DFT results

Q: What does harmonic transition-state theory on r2SCAN+rVV10//rev-vdW-DF2 give for the decomposition of surface-bound O<sub>2</sub> to 2 surface-bound oxygen atoms on Rh(211) already carrying 5.6 Cl per nm² (surface cell area 1.07 nm²) (remark: the same calculation in rev-vdW-DF2 missed its lab check on clean surfaces' barriers; any barrier to entering the layer is left out; the saddle is mainly another motion than the bond's breaking; the slab's lower magnetic state isn't used)?
A: The log10 of the reaction probability per collision from the gas (300 °C, if the layer doesn't block it) is 0.0.

Q: What does harmonic transition-state theory on r2SCAN+rVV10//rev-vdW-DF2 give for HCOOH(ads) → CHOH(ads) + O(ads) on acetylacetonate-covered Mo(321) (1.8 ligands/nm²) (1.67 nm² cell, acac: acetylacetonate) (remark: the same calculation in rev-vdW-DF2 missed its lab check on clean surfaces' barriers; the layer has a lower arrangement that the search missed; any barrier to entering the layer is left out)?
A: The log10 of the reaction probability per collision from the gas (300 °C, if the layer doesn't block it) is 0.0.

Task: estimate the harmonic transition-state theory on r2SCAN+rVV10//rev-vdW-DF2 result for the reaction RuCp2* → Ru(cyclo[CCHCHCHCH])(Cp)* + H* on Ru(10-15) precovered with 8.9 NH per nm² (surface cell area 1.69 nm²) (remark: the same calculation in rev-vdW-DF2 missed its lab check on clean surfaces' barriers; any barrier to entering the layer is left out; may be too fast, as any rise to the separated fragments isn't counted).
Answer: log10 of the reaction probability per collision from the gas (300 °C, if the layer doesn't block it) -0.2